DFT results

formula & system & method & remark & initial-state gallium 1s core-electron binding energy minus its mean value in the film without defects [eV] & Ga 1s binding energy shift in the initial-state approximation, relative to the same atom without the defect [eV] \\
\hline
amorphous InGaZnO4 of low density (5.53 g/cm³) & Ga atom (bonded to 5 O; 3.67 Å from the defect) at interstitial H (charge -1; as H on metal; nearest metals In at 1.9 Å, In at 2.0 Å, Zn at 2.2 Å, Ga at 3.2 Å and Zn at 3.3 Å) & r²SCAN & not checked against measurements; a learned potential made the glass; usually not the lowest form at this charge; without the cell's charged background, about 0.2 eV higher per unit of positive charge; with the core hole its sign may differ & 0.29 & -0.16 \\